First-principles data

crystal & symmetry & case & functional & remark & result \\
\hline
a 3-atom Re cluster on monolayer WSe2 & - & unreacted with the surface & PBEsol & the same calculation in r2SCAN+rVV10 missed its lab check; rests on an intact structure that is metastable against reacting with the surface; the flat form may be barely stable, or a saddle & energy of the heaped or upright form less the flat-lying form -1.21 eV \\
epitaxial Pt strained to the in-plane lattice of Ir(111) & - & 3 ML film & r2SCAN+rVV10 & - & work function 5.91 eV; shortest distance from the first layer to substrate Ir 2.75 Å; Bader charge per atom of the first layer -0.04 e; magnitude of the top layer's Hirshfeld spin moment per atom 0.00 μB; top layer's d-band centre relative to the Fermi level -2.39 eV \\
bare TiN (100) substrate & - & O atom (bonded to C, and to Ti of the surface; O-C 1.22 Å, O-surface Ti 2.14 Å; one of 2 alike) of intact adsorbed tricarbonyl(2,3-dimethylbutadiene)ruthenium, areal coverage of 0.86 per square nanometer & RPBE ΔSCF on r2SCAN+rVV10 geometries & not checked against measurements & core-level O 1s binding-energy shift (relative to O bonded to C in gaseous Ru(dmbd)(CO)3, after adding the adsorbate-free surface's work function) -4.12 eV \\
gaseous CrO2Et & - & name: ethyldioxochromium & ωB97M-V//ωB97X-D3(BJ) & not checked against measurements & adiabatic electron affinity (the anion is rearranged) 2.50 eV \\
aqueous conversion of [Cu(CH4N2O)(H2O)5]²⁺ (octahedral, doublet, ligand bound by 1 carbonyl O) to [Cu(CH4N2O)(H2O)4]²⁺ (square pyramidal, doublet, ligand bound by 1 carbonyl O) & - & balanced by liquid water; ligand, in any protonation state: urea & ωB97M-V/SMD//B3LYP-D4 with no outer waters & not checked against measurements & standard Gibbs energy change at 25 °C 8.0 kJ/mol \\
hexagonal Ti$_5$Si$_3$ & No. 193 & Si–vacancy pair on the Ti sublattice & PBEsol & the same calculation in r2SCAN missed its lab check on diffusion in compounds & effective formation energy (stoichiometric crystal at 300 °C) 6.08 eV \\
amorphous InGaZnO$_4$ with a low mass density of 5.53 g cm⁻³ & - & In atom (neighbours O at 2.06, 2.19, 2.27 and 2.30 Å; nearest metal In at 3.19 Å; 2.27 Å from the defect) with the most spin in its sphere at an O vacancy (charge +1; the missing O was bonded to 1 In, 1 Ga and 1 Zn; nearest metals In at 2.3 Å, Zn at 2.3 Å, Ga at 2.6 Å, Zn at 3.2 Å and Zn at 3.4 Å) & HSE06 on r2SCAN geometries & not checked against measurements; a learned potential made the glass; it may ionize in a larger cell; this method's Ga and In couplings were 30 to 70% too small in two measured radicals; the isotropic part lacks core polarization & isotropic ¹¹⁵In hyperfine coupling 5722 MHz; principal ¹¹⁵In hyperfine value (smallest in size) 5636 MHz; principal ¹¹⁵In hyperfine value (middle in size) 5643 MHz; principal ¹¹⁵In hyperfine value (largest in size) 5888 MHz \\
non-crystalline HfO$_2$ with 6.7 surface OH groups per square nanometer & - & reaction SiMe3(NEt2) → SiMe3* + NEt2* (SiMe3(NEt2) = (diethylamino)trimethylsilane), slab cell with a surface area of 1.19 nm² & optB88-vdW//r2SCAN+rVV10 & r2SCAN+rVV10 missed its lab check on barriers; one patch of a glass that a learned potential made & activation barrier (from the adsorbed state) 1.66 eV; transition-state energy (relative to the separated reactants) 0.47 eV \\